Simulation summary

PBE0-D3(BJ)//ωB97X-D3(BJ) predicts that gas-phase dissociative electron capture by [GeCl₂(thf)] producing [GeCl₂]⁻ and neutral tetrahydrofuran (thf: tetrahydrofuran) (remark: not checked against measurements) has a minimum energy thermochemically required for the reaction at 0 K of -0.70 eV. B2GP-PLYP-D3(BJ)//ωB97X-D3(BJ) gives the gas-phase dissociative ionization e⁻ + HfCpF2 → HfCpF⁺ + F + 2 e⁻ (remark: not checked against measurements) a minimum energy thermochemically required for the reaction at 0 K of 13.23 eV. B2GP-PLYP-D3(BJ)//ωB97X-D3(BJ) predicts that the gas-phase ion-pair formation e⁻ + PdOF → PdO⁺ + F⁻ + e⁻ (remark: not checked against measurements) has a minimum energy thermochemically required for the reaction at 0 K of 9.52 eV. r²SCAN-D4//ωB97X-D3(BJ) gives the polar dissociation of an isolated ScH₂(OH) molecule to ScH(OH)⁺ and H⁻ by electron impact (remark: not checked against measurements) a minimum energy thermochemically required for the reaction at 0 K of 8.53 eV.